Task: estimate the DD-PBE0 + transition-state theory with r2SCAN prefactors result for H_i defect in amorphous In-Mg oxide, cation ratio In:Mg = 5:1 (simulation cell of 145 atoms, sample ID 5) (remark: a learned potential made the glass; the activation energy is too high, to judge by measurements on In-Ga-Zn oxides).
Answer: log10 diffusion coefficient (cm²/s) of the defect with charge +1 at T = 100 °C -14.8, log10 diffusion coefficient (cm²/s) of the defect with charge +1 at T = 200 °C -12.2, log10 diffusion coefficient (cm²/s) of the defect with charge +1 at T = 300 °C -10.5 and log10 diffusion coefficient (cm²/s) of the defect with charge +1 at T = 400 °C -9.4

Q: What does HSE06 (relaxed in HSE06) + transition-state theory with r2SCAN prefactors give for interstitial H in a non-crystalline In-Ga-Zn mixed oxide (In:Ga:Zn = 4:1:1 by moles of metal) (simulation cell of 174 atoms, sample ID 6) (remark: a learned potential made the glass; the activation energy is too high, to judge by measurements)?
A: The log10 diffusion coefficient (cm²/s) of the defect with charge +1 at T = 100 °C is -21.0, the log10 diffusion coefficient (cm²/s) of the defect with charge +1 at T = 200 °C is -16.5, the log10 diffusion coefficient (cm²/s) of the defect with charge +1 at T = 300 °C is -13.5 and the log10 diffusion coefficient (cm²/s) of the defect with charge +1 at T = 400 °C is -11.5.

Task: estimate the HSE06 (relaxed in HSE06) + transition-state theory with r2SCAN prefactors result for V_O in a-In-Ga-Zn-O (In:Ga:Zn = 3:1:2) (simulation cell of 168 atoms, sample ID 5) (remark: a learned potential made the glass; not checked against measurements; the highest saddle's energy is only estimated).
Answer: log10 of the effective defect diffusivity in cm²/s at 100 °C, Fermi level at the conduction band minimum, including trapping at charge 0 -15.6, log10 of the effective defect diffusivity in cm²/s at 200 °C, Fermi level at the conduction band minimum, including trapping at charge 0 -12.5 and log10 of the effective defect diffusivity in cm²/s at 300 °C, Fermi level at the conduction band minimum, including trapping at charge 0 -10.5

Task: estimate the HSE06 + transition-state theory with r2SCAN prefactors result for H_i defect in amorphous In-Ga oxide, cation ratio In:Ga = 1:2 (simulation cell of 180 atoms, sample ID 1) (remark: a learned potential made the glass; the activation energy is too high, to judge by measurements).
Answer: log10 of the effective defect diffusivity in cm²/s at 100 °C, Fermi level at the conduction band minimum, including trapping at charge -1 -19.1, log10 of the effective defect diffusivity in cm²/s at 200 °C, Fermi level at the conduction band minimum, including trapping at charge -1 -15.5, log10 of the effective defect diffusivity in cm²/s at 300 °C, Fermi level at the conduction band minimum, including trapping at charge -1 -13.1 and log10 of the effective defect diffusivity in cm²/s at 400 °C, Fermi level at the conduction band minimum, including trapping at charge -1 -11.4

Q: What does HSE06 (relaxed in HSE06) + transition-state theory with r2SCAN prefactors give for interstitial H in amorphous In-Ga-Zn oxide (In:Ga:Zn = 2:1:3) (162-atom sample no. 7) (remark: a learned potential made the glass; the activation energy is too high, to judge by measurements)?
A: The log10 of the effective defect diffusivity in cm²/s at 100 °C, Fermi level at the conduction band minimum, including trapping at charge -1 is -17.1, the log10 of the effective defect diffusivity in cm²/s at 200 °C, Fermi level at the conduction band minimum, including trapping at charge -1 is -13.9, the log10 of the effective defect diffusivity in cm²/s at 300 °C, Fermi level at the conduction band minimum, including trapping at charge -1 is -11.8 and the log10 of the effective defect diffusivity in cm²/s at 400 °C, Fermi level at the conduction band minimum, including trapping at charge -1 is -10.3.

Task: estimate the r2SCAN + transition-state theory result for H_i defect in amorphous Sn-Zn oxide, cation ratio Sn:Zn = 1:1 (simulation cell of 155 atoms, sample ID 4) (remark: a learned potential made the glass; the activation energy is too high, to judge by measurements on In-Ga-Zn oxides).
Answer: log10 of the effective defect diffusivity in cm²/s at 200 °C, Fermi level at the conduction band minimum, including trapping at charge -1 -13.7

Q: What does HSE06 (relaxed in HSE06) + transition-state theory with r2SCAN prefactors give for interstitial H in amorphous In-Hf-Zn oxide (In:Hf:Zn = 3:1:2) (145-atom sample no. 5) (remark: a learned potential made the glass; the activation energy is too high, to judge by measurements on In-Ga-Zn oxides)?
A: The log10 diffusion coefficient (cm²/s) of the defect with charge +1 at T = 100 °C is -18.3, the log10 diffusion coefficient (cm²/s) of the defect with charge +1 at T = 200 °C is -14.8, the log10 diffusion coefficient (cm²/s) of the defect with charge +1 at T = 300 °C is -12.6 and the log10 diffusion coefficient (cm²/s) of the defect with charge +1 at T = 400 °C is -11.0.

Task: estimate the HISS + transition-state theory with r2SCAN prefactors result for interstitial H in a non-crystalline In-Ga-Zn mixed oxide (In:Ga:Zn = 5:1:6 by moles of metal) (simulation cell of 162 atoms, sample ID 7) (remark: a learned potential made the glass; the activation energy is too high, to judge by measurements).
Answer: log10 of the effective defect diffusivity in cm²/s at 200 °C, Fermi level at the conduction band minimum, including trapping at charge -1 -15.2